Computed values

Na<sub>3</sub>B<sub>4</sub>N<sub>5</sub> in P-6 | r²SCAN | volumetric mass density: 1.92 g/cm³ | ΔE vs. competing phases: 101 meV/atom | atomisation energy per atom: 5.24 eV per atom